Task: estimate the HSE06 ΔSCF on r2SCAN+rVV10 geometries result for an F atom (bonded to Hf of the surface) of reacted ClF3 (split into ClF2 (on Hf) and F (on Hf)) on HfO2(-111) (monoclinic, hydroxylated, 2.3 terminal OH nm⁻² + 2.3 bridging OH nm⁻²) (adsorbed at a surface density of 0.76 × 10¹⁴ per cm²) (remark: not checked against measurements; other products may be lower).
Answer: F 1s core-level shift vs. the mean of the 3 F atoms bonded to Cl in gas-phase ClF3 -4.34 eV